{"compound": "cubic La4Ge3", "space_group": "I-43d, No. 220", "system": "spin-restricted", "method": "DFT (r2SCAN)", "density [g/cm³]": 6.18, "cohesive energy [eV/atom]": 4.88, "states at Fermi level [per eV per atom]": 0.025}
{"compound": "monoclinic Y2O2(O2)", "space_group": "C2/m, No. 12", "method": "DFT (r2SCAN)", "density [g/cm³]": 5.20, "energy above competing phases [meV/atom]": 1, "cohesive energy [eV/atom]": 6.50}
{"compound": "orthorhombic Lu3Pd", "space_group": "Pnma, No. 62", "method": "DFT (r2SCAN)", "density [g/cm³]": 10.16, "energy above competing phases [meV/atom]": 9, "cohesive energy [eV/atom]": 4.74, "states at Fermi level [per eV per atom]": 0.99}
{"compound": "Rh2TaGa", "space_group": "Fm-3m", "method": "DFT (r2SCAN)", "density [g/cm³]": 12.73, "energy above competing phases [meV/atom]": 125, "cohesive energy [eV/atom]": 5.98, "states at Fermi level [per eV per atom]": 0.92}
{"compound": "orthorhombic RuTlSn4", "space_group": "Cmcm, No. 63", "method": "r²SCAN+rVV10", "density [g/cm³]": 8.93, "energy above competing phases [meV/atom]": 165, "cohesive energy [eV/atom]": 3.73, "states at Fermi level [per eV per atom]": 0.56}
{"compound": "α-Zr", "system": "spin-restricted", "method": "DFT (r2SCAN)", "density [g/cm³]": 6.45, "cohesive energy [eV/atom]": 5.68, "states at Fermi level [per eV per atom]": 0.764, "expt.": "Zr (P63/mmc): cohesive energy = 6.31 eV per atom (sublimation energy); Zr (α, P63/mmc): density = 6.5 g/cm³"}
{"compound": "orthorhombic La3Ir4Ge4", "space_group": "Immm, No. 71", "method": "r²SCAN+rVV10", "density [g/cm³]": 10.96, "energy above competing phases [meV/atom]": -17, "cohesive energy [eV/atom]": 6.31, "states at Fermi level [per eV per atom]": 0.46}
{"compound": "monoclinic Ca5P8", "space_group": "C2/m, No. 12", "method": "DFT (r2SCAN)", "density [g/cm³]": 2.55, "energy above competing phases [meV/atom]": -42, "cohesive energy [eV/atom]": 3.98}
{"compound": "tetragonal SmMnSi", "space_group": "P4/nmm, No. 129", "method": "DFT (r2SCAN)", "density [g/cm³]": 6.38, "energy above competing phases [meV/atom]": -56, "states at Fermi level [per eV per atom]": 0.27}
{"compound": "monoclinic MgZn2Te3", "space_group": "Cc, No. 9", "method": "DFT (r2SCAN)", "density [g/cm³]": 4.93, "energy above competing phases [meV/atom]": 13, "cohesive energy [eV/atom]": 2.63}
{"compound": "PdCu2Zn5", "space_group": "I4/mmm", "method": "DFT (r2SCAN)", "density [g/cm³]": 8.79, "energy above competing phases [meV/atom]": 45, "cohesive energy [eV/atom]": 2.61}
{"compound": "orthorhombic Sr5Si2N6", "space_group": "P212121, No. 19", "method": "DFT (r2SCAN)", "density [g/cm³]": 4.51, "energy above competing phases [meV/atom]": 18, "cohesive energy [eV/atom]": 4.80}
{"compound": "Dy5S4", "space_group": "R-3m", "method": "DFT (r2SCAN)", "density [g/cm³]": 7.71, "states at Fermi level [per eV per atom]": 0.51}
{"compound": "ScMnGe", "space_group": "P-62m", "method": "DFT (r2SCAN)", "density [g/cm³]": 5.53, "energy above competing phases [meV/atom]": -49, "cohesive energy [eV/atom]": 4.39, "states at Fermi level [per eV per atom]": 0.62}
{"compound": "rhombohedral Mn2NiPtSb2", "space_group": "R3m, No. 160", "method": "DFT (r2SCAN)", "density [g/cm³]": 9.06, "energy above competing phases [meV/atom]": 11, "cohesive energy [eV/atom]": 4.12, "states at Fermi level [per eV per atom]": 0.31}
{"compound": "monoclinic CuSi23O48", "space_group": "C2, No. 5", "method": "r²SCAN0", "density [g/cm³]": 2.71, "energy above competing phases [meV/atom]": 61}
{"compound": "monoclinic Pd7Au5", "space_group": "C2/m, No. 12", "method": "DFT (r2SCAN)", "density [g/cm³]": 14.98, "energy above competing phases [meV/atom]": 7, "cohesive energy [eV/atom]": 3.90, "states at Fermi level [per eV per atom]": 0.93}
{"compound": "ScNi4P2", "space_group": "P42/mnm", "method": "DFT (LDA)", "density [g/cm³]": 7.03, "states at Fermi level [per eV per atom]": 0.65}
{"compound": "Mg2GeO4", "space_group": "Fd-3m", "method": "r²SCAN+U", "density [g/cm³]": 4.39, "energy above competing phases [meV/atom]": -18, "expt.": "density = 4.38 g/cm³ (spinel)"}
{"compound": "monoclinic Bi2MnScO6", "space_group": "C2/c, No. 15", "method": "DFT (r2SCAN)", "density [g/cm³]": 7.83, "energy above competing phases [meV/atom]": 42, "cohesive energy [eV/atom]": 4.99}
{"compound": "tetragonal CuBe2AlTe4", "space_group": "I-42m, No. 121", "method": "r²SCAN+rVV10", "density [g/cm³]": 5.20, "energy above competing phases [meV/atom]": 17, "cohesive energy [eV/atom]": 3.62}
{"compound": "trigonal RbAg2SbS4", "space_group": "P3221, No. 154", "method": "r²SCAN+rVV10", "density [g/cm³]": 4.36, "energy above competing phases [meV/atom]": 7, "cohesive energy [eV/atom]": 3.25}
{"compound": "monoclinic SrMnGe2O6", "space_group": "C2/c, No. 15", "method": "r²SCAN+U", "density [g/cm³]": 4.87, "energy above competing phases [meV/atom]": -19}
{"compound": "hexagonal Al4SiC4", "space_group": "P63mc, No. 186", "method": "DFT (r2SCAN)", "density [g/cm³]": 3.04, "energy above competing phases [meV/atom]": 51, "cohesive energy [eV/atom]": 5.69, "expt.": "density = 3.03 g/cm³ (hexagonal)"}
{"compound": "monoclinic Ti8O2N3", "space_group": "C2/m, No. 12", "method": "DFT (r2SCAN)", "density [g/cm³]": 5.10, "energy above competing phases [meV/atom]": 73, "cohesive energy [eV/atom]": 6.22, "states at Fermi level [per eV per atom]": 0.57}
{"compound": "tetragonal CuHg2BSe4", "space_group": "I-4, No. 82", "method": "r²SCAN+rVV10", "density [g/cm³]": 7.44, "energy above competing phases [meV/atom]": 38, "cohesive energy [eV/atom]": 3.04}
{"compound": "rhombohedral TlBS2", "space_group": "R-3m, No. 166", "method": "r²SCAN+rVV10", "density [g/cm³]": 5.66, "energy above competing phases [meV/atom]": -30, "cohesive energy [eV/atom]": 4.26}
{"compound": "Ba23Sr8ScO32", "space_group": "P4/mmm", "method": "r²SCAN0", "density [g/cm³]": 5.83, "energy above competing phases [meV/atom]": 65}
{"compound": "KCrS2", "space_group": "R-3m", "method": "r²SCAN+rVV10", "density [g/cm³]": 3.20, "energy above competing phases [meV/atom]": -67, "cohesive energy [eV/atom]": 3.99}
{"compound": "hexagonal Hf5Sn4", "space_group": "P63/mcm, No. 193", "method": "DFT (r2SCAN)", "density [g/cm³]": 11.69, "energy above competing phases [meV/atom]": -31, "cohesive energy [eV/atom]": 5.42, "states at Fermi level [per eV per atom]": 0.41}
{"compound": "trigonal Pt2HgPo3", "space_group": "P-3m1, No. 164", "method": "DFT (r2SCAN)", "density [g/cm³]": 12.33, "energy above competing phases [meV/atom]": 4, "cohesive energy [eV/atom]": 3.31, "states at Fermi level [per eV per atom]": 0.23}
{"compound": "tetragonal Sc2FeGa8", "space_group": "P4/mmm, No. 123", "method": "DFT (r2SCAN)", "density [g/cm³]": 6.47, "energy above competing phases [meV/atom]": 3, "cohesive energy [eV/atom]": 3.63, "states at Fermi level [per eV per atom]": 0.30}